Crystal, Space group, Case, Theory, Volume [Å³ per atom]
Cu2CdSnSSe3, #8, +3% uniaxial strain along [010], MACE-MPA-0 (machine-learned potential), 24.7